compound & symmetry & case & experimental value & functional & remark & result \\
\hline
PdAl$_{5}$ & I4/mcm & - & - & DFT (PBEsol) & - & lowest optical-branch frequency at the BZ center (negative for an imaginary mode) 116.3 cm^-1; basal-plane resistivity due to electron-phonon scattering at 300 K 20.30 μΩ-cm; c-axis ρ$_{e}$-ph at 300 K 8.202 μΩ-cm; λ$_{e}$-ph 0.265; average distance an electron travels between collisions at 300 K 14.41 nm \\
orthorhombic ZnSiN2 & Pna21 & +1.8% shear strain between [001] and [100] & ZnSiN2 (Pna21): refractive index 2.18 (film, at 676.4 nm, in the basal plane, TM guided mode, assumed to be n_y) & DFT (PBEsol) & - & lowest optical-branch frequency at the BZ center (negative for an imaginary mode) 141.1 cm^-1; one-third of the trace of the high-frequency dielectric tensor 5.202; static refractive index n(0) averaged over directions 2.281 \\
HfIrCu2 & P4/mmm & - & - & DFT (PBEsol) & - & lowest optical-branch frequency at the BZ center (negative for an imaginary mode) 122.2 cm^-1; basal-plane resistivity due to electron-phonon scattering at 300 K 20.60 μΩ-cm; c-axis ρ$_{e}$-ph at 300 K 52.09 μΩ-cm; λ$_{e}$-ph 0.436; average distance an electron travels between collisions at 300 K 4.299 nm \\
Ag2Cu2InSn & I4mm & - & - & r2SCAN meta-GGA & - & lowest optical-branch frequency at the BZ center (negative for an imaginary mode) 63.74 cm^-1 \\
In$_{4}$PAs$_{3}$ & P-4m2 & - & - & r2SCAN meta-GGA & - & lowest optical-branch frequency at the BZ center (negative for an imaginary mode) 49.99 cm^-1; average lattice thermal conductivity at 300 K 25.95 W/m·K; lattice thermal conductivity κ$_{⊥}$ (normal to c) at 300 K 27.16 W/m·K; c-axis component of the lattice thermal conductivity tensor at 300 K 23.52 W/m·K; directionally averaged lattice thermal conductivity at 300 K without isotope scattering 26.00 W/m·K \\
3R-niobium(IV) sulfide & - & - & - & GFN1-xTB (tight binding) & doubtful: it relaxed to a cell whose proportions differ from the given one's by over 8% & lowest optical-branch frequency at the BZ center (negative for an imaginary mode) 153.6 cm^-1 \\
CoCu$_{5}$ & P4/mmm & uniaxial [001] strain of +0.75% & - & DFT (PBEsol) & - & lowest optical-branch frequency at the BZ center (negative for an imaginary mode) 90.22 cm^-1 \\
Cs3NaTe & Pm-3m & - & - & DFT (PBEsol) & - & lowest optical-branch frequency at the BZ center (negative for an imaginary mode) 10.42 cm^-1; n$_{e}$ − n$_{o}$ 0.000 \\
Au3TaSe4 & P-43m & - & - & PET-MAD-S 1.6 (machine-learned potential) & - & lowest optical-branch frequency at the BZ center (negative for an imaginary mode) 15.07 cm^-1 \\
C$_{4}$O$_{6}$ & P2$_{1}$/c & under 2 GPa pressure & - & HSE06+D3(BJ) & - & lowest optical-branch frequency at the BZ center (negative for an imaginary mode) -125.0 cm^-1 \\
Mg$_{5}$PdAl & P4/mmm & - & - & DFT (PBEsol) & - & lowest optical-branch frequency at the BZ center (negative for an imaginary mode) 123.1 cm^-1 \\
BaZnSi$_{3}$ & I4mm & - & - & MACE-MPA-0 (machine-learned potential) & - & lowest optical-branch frequency at the BZ center (negative for an imaginary mode) 101.2 cm^-1 \\
BaSrZnMoO$_{6}$ & F-43m & - & - & DFT-LDA & - & lowest optical-branch frequency at the BZ center (negative for an imaginary mode) -84.33 cm^-1 \\
SrZrPbO5 & P-1 & - & - & r2SCAN meta-GGA & - & lowest optical-branch frequency at the BZ center (negative for an imaginary mode) -31.54 cm^-1; one-third of the trace of the high-frequency dielectric tensor 4.620; static refractive index n(0) averaged over directions 2.150 \\
NaInTe$_{2}$ & I4/mcm & - & - & r2SCAN meta-GGA & - & lowest optical-branch frequency at the BZ center (negative for an imaginary mode) 34.74 cm^-1 \\
PdB & I4/mmm & - & - & r2SCAN meta-GGA & - & lowest optical-branch frequency at the BZ center (negative for an imaginary mode) 99.52 cm^-1 \\
BClBrI & P2$_{1}$/m & under 1 GPa pressure & - & r2SCAN+D3(BJ) & - & lowest optical-branch frequency at the BZ center (negative for an imaginary mode) 29.90 cm^-1 \\
L12 ZrIr$_{3}$ & - & - & - & DFT-LDA & - & lowest optical-branch frequency at the BZ center (negative for an imaginary mode) 144.6 cm^-1 \\
NbNi$_{4}$ & I4/m & fixed NbPt$_{4}$ cell & - & DFT (PBEsol) & - & lowest optical-branch frequency at the BZ center (negative for an imaginary mode) -41.19 cm^-1 \\
Fe$_{7}$Al$_{2}$ & P-3m1 & - & - & MACE-MPA-0 (machine-learned potential) & - & lowest optical-branch frequency at the BZ center (negative for an imaginary mode) 125.3 cm^-1 \\
Be$_{2}$HgZnSe$_{4}$ & P3m1 & - & - & r2SCAN meta-GGA & - & lowest optical-branch frequency at the BZ center (negative for an imaginary mode) 23.82 cm^-1 \\
Cu2RhAl3 & Cmmm & - & - & HSE06 hybrid DFT & - & lowest optical-branch frequency at the BZ center (negative for an imaginary mode) 85.54 cm^-1 \\
ZrPt2Se6 & P-3m1 & at 8 GPa & - & rVV10 & - & lowest optical-branch frequency at the BZ center (negative for an imaginary mode) 44.13 cm^-1 \\
Sc$_{3}$FeO & Pm-3m & (111)-plane biaxial strain: -0.5% & - & r2SCAN meta-GGA & - & lowest optical-branch frequency at the BZ center (negative for an imaginary mode) 123.8 cm^-1 \\